Calculated properties

VNiC [P-62m], on the lattice of TiNiC by DFT-PBEsol → density of states within about 0.2 eV of the Fermi level 0.895 states/eV per atom, spin polarisation near the Fermi level 10.39 %, largest spin moment on one atom 0.175 μB
LaZn2HgSi [Fmm2] by AM05 (remark: doubtful: it includes the strain energy of another functional's geometry) → energy of mixing from LaZn3Si and LaHg3Si in the I4mm structure -16.48 meV/atom
PdSeO3 [P21/m], -1.6% biaxial strain in the (001) plane by rVV10 (remark: without LO-TO splitting) → highest zone-center phonon 701 cm-1
FePdPt2 [P4/mmm, no. 123], uniaxial [110] strain of +1.5%, laterally clamped by DFT (r2SCAN) (remark: doubtful) → spin polarisation near the Fermi level -43.76 %
Pb2HfZrO6 [P1] by hybrid DFT (HSE06) (remark: doubtful: it includes the strain energy of another functional's geometry) → energy of mixing from PbZrO3 and PbHfO3 in the Cm structure -4.211 meV/atom
Mn3WB8 [Fmmm, no. 69] by DFT-PBEsol → magnetic moment 0.49 μB/atom
beryllium sulphide [F-43m, no. 216], fixed BeSe cell by DFT-PBEsol → static dielectric constant 8.6
InGaAl2Sb3As [Cm, no. 8] by DFT (r2SCAN) (remark: doubtful) → static dielectric constant 13.7
LaAgO2 [P63/mmc, no. 194] by WC → theoretical smallest direct gap 2.938 eV
NbCoSi [F-43m, no. 216], uniaxial [111] strain of +4.5%, laterally clamped by DFT-PBEsol → energy relative to the unstrained cell 29.03 meV/atom, uniaxial stress, positive in tension 14.13 GPa
3R-niobium disulphide by optB88-vdW → density of states within about 0.2 eV of the Fermi level 0.988 states/eV per atom, mean Fermi velocity 2.090 10⁵ m/s
ScWO4 [Cmmm, no. 65] by DFT-PBEsol → density of states within about 0.2 eV of the Fermi level 0.341 states/eV per atom, shear modulus (Hill average) 88.22 GPa, Young's modulus (Hill average) 232.7 GPa, Poisson's ratio (Hill average) 0.319, longitudinal speed of sound in a polycrystal 6.857 km/s, transverse speed of sound in a polycrystal 3.538 km/s
Ta2NbWSe6 [R3] by hybrid DFT (HSE06) → formation energy -0.53 eV/atom
Pd2InF8 [C2/m, no. 12] by rMS-RPBEl → density of states within about 0.4 eV of the Fermi level 0.221 states/eV per atom
Mg3TiIr4 [P4/mmm, no. 123] by DFT (r2SCAN) → density 12.61 g/cm³, mean distance to the nearest neighbour 2.660 Å, lattice constant a 4.353 Å, lattice constant c 6.181 Å, mean distance from the Ti site to its 8 nearest neighbours 2.650 Å
Mg2Be3S4Se [Imm2, no. 44] by PET-MAD-S 1.6 (machine-learned potential) → bulk modulus 74 GPa
PtAg3 [Pm-3m, no. 221], [111] axis strained uniaxially by +1% by DFT-PBEsol → volume 16.2 Å³/atom
PtNiGeSi [Pmm2], at 2.5 GPa by SOGGA (remark: without LO-TO splitting) → highest zone-center phonon 401 cm-1
MgZn4S5 [R3m] by DFT-PBEsol → lowest optical phonon at the zone centre (negative if imaginary) 42.66 cm⁻¹, mean electronic relative permittivity 5.670, long-wavelength refractive index (mean over directions) 2.381, birefringence (extraordinary less ordinary index) -0.027
BaPtAlSn2 [Imm2, no. 44] by DFT (r2SCAN) (remark: without LO-TO splitting) → highest zone-center phonon 275 cm-1
NiTi [P21/m], -2% uniaxial strain along [100] by HISS → theoretical band gap 0.00 eV [experiment: unstrained NiTi (martensite, P21/m): band gap = 0 eV (metallic, no gap)]
MgY3GaSi [I4/mmm, no. 139] by DFT (LDA) (remark: doubtful: it includes the strain energy of another functional's geometry) → formation energy -0.43 eV/atom
Be2F3I [Cm] by optB88-vdW+U → volume 18.7 Å³/atom
WPtCu [P-6m2, no. 187] by PET-OMAD-S (machine-learned potential) → volume 13.9 Å³/atom
Fe2CrCSn [P4/mmm] by r2SCAN+SOC → density of states within about 0.2 eV of the Fermi level 0.667 states/eV per atom, largest spin moment on one atom 2.544 μB, largest orbital moment on one atom, in size 0.043 μB
Pd4Ni [C2/m, no. 12] by WC → density of states within about 0.4 eV of the Fermi level 1.552 states/eV per atom, spin polarisation near the Fermi level -29.50 %, largest spin moment on one atom 0.895 μB
ScIrRhAl [I-4m2, no. 119] by hybrid DFT (HSE06) → density of states within about 0.4 eV of the Fermi level 0.114 states/eV per atom
RbInSe [Cmcm, no. 63] by hybrid DFT (HSE06) → volume 34.0 Å³/atom
LaAg2SnGe [I4mm, no. 107] by AM05 → volume 21.9 Å³/atom
Ca2H3Br [P-3m1, no. 164] by AFQMC → cohesive energy 3.069 eV/atom
Hg5Zn2Te7 [I-4m2] by Stillinger-Weber (force field) → bulk modulus 45 GPa
NbIrCo2 [P4/mmm, no. 123] by DFT-PBEsol → bulk modulus 288 GPa